DFT results

* α-cristobalite SiO2(101) with 4.9 single silanols per nm², surface O atom (bonded to Si, and to Si of the adsorbate; 0.1 Å above the adsorbate-free surface's top heavy atom) beside the adsorbed product of the step O-SiH(NMe2)2* → O-SiH(NMeCH2)* + HNMe2 (earlier: SiH(NMe2)3 binds at O-H and loses NMe2 as HNMe2), coverage 0.61 per nm²: r2SCAN+rVV10 (remark: the product may have lower forms) bond distance R(O–Si) 1.61 Å, bond length between surface O and adsorbate Si 1.60 Å